Calculations on GaInAg₂Te₄ (space group I4̄) (at 8 GPa) with r²SCAN+SOC yield a volume per atom of 28.4 Å^3/atom.

Calculations on Ga3AlPN3 (space group Pm) (-1.6% uniaxial strain along [100]) with r2SCAN yield a lowest Γ-point phonon frequency excluding acoustic modes (imaginary reported as negative) of 99.01 cm-1.

With SevenNet-l3i5+D3(BJ) (machine-learned potential), we obtain for ordered HgBr₁.₅I₀.₅ (space group Cm) (at 2 GPa) a lowest Γ-point phonon frequency excluding acoustic modes (imaginary reported as negative) of 20.95 cm-1.

With r2SCAN, we obtain for Al₂SrO₄ (space group P2₁/m) a formation enthalpy of -3.27 eV/atom. Experiment gives Al2SrO4 (SOL-A) a formation enthalpy of -559.4 kcal/mol, or -3.465 eV/atom (298 K).

With BEEF-vdW, we obtain for Sc₂MgCSb (space group P4/mmm) a lowest Γ-point phonon frequency excluding acoustic modes (imaginary reported as negative) of 127.4 cm-1.

Calculations on Al₂CdZn₂Se₆ (space group P1) with r2SCAN yield an average distance between Cd and its 4 nearest neighbours of 2.637 Å.

With PBEsol, we obtain for CuVN2 (space group R-3m) (remark: without LO-TO splitting) a top zone-centre optical mode of 589 cm-1.

With r2SCAN, we obtain for PbBa₂S₃ (space group P3̄m1) a formation enthalpy of -1.83 eV/atom.

Calculations on Lu₂SbTe (space group R3m) (lattice fixed to that of Y₂SbTe) with r2SCAN yield an ab-plane ρ × λ of 18.71 10⁻¹⁶ Ω m² and a ρλ along the c-axis of 90.31 10⁻¹⁶ Ω m².

Calculations on MnCo2CuN (space group P4/mmm) with PET-OMat-S (machine-learned potential) yield a lowest Γ-point phonon frequency excluding acoustic modes (imaginary reported as negative) of 151.8 cm-1.

Calculations on Ga (space group Cmcm) (at 9 GPa) with PET-OMat-S (machine-learned potential) (remark: doubtful: it relaxed to a cell whose proportions differ from the given one's by over 8%) yield a lowest Γ-point phonon frequency excluding acoustic modes (imaginary reported as negative) of 67.76 cm-1.

With HSE06, we obtain for ordered Sn₁.₅Ge₀.₅C (space group Cm) a volume per atom of 19.4 Å^3/atom.

With HSE06+D3(BJ), we obtain for Ti₂SiPTe₂ (space group P4̄m2) a calculated band gap of 0.00 eV.

Calculations on TlY₂CsSe₄ (space group P6̄m2) (-1% strain applied along the [0001] axis) with M06-SX yield a calculated band gap of 2.44 eV.

With HSEsol, we obtain for AgRu (space group Pmma) a calculated band gap of 0.00 eV.

With PBEsol, we obtain for SnO₂ (space group C2/m) (remark: doubtful) a static k value of 12.5. Experimentally, SnO2 (P42/mnm) has a static permittivity of 9 (ceramic).